r2SCAN+rVV10 gives the reaction Ga-O + NH3 → Ga-NH2 + H-O of one molecule with one Ga-O bond in a-InGaZnO₄ (at one 2 Å bond picked for a low transition state, with the attacked Ga bonded to 5 O, and the leaving O to 2 Ga and 2 In at angles of 93°, 100° and 121° to the bond, with the molecule beside it, before it reacts) (remark: a learned potential made the glass; other bonds change too) a Bader charge of the attacked Ga of 1.94 e, a Bader charge of the leaving O of -1.31 e, a Bader charge of the molecule's N of -1.32 e and a Bader charge of the transferred H of 0.47 e.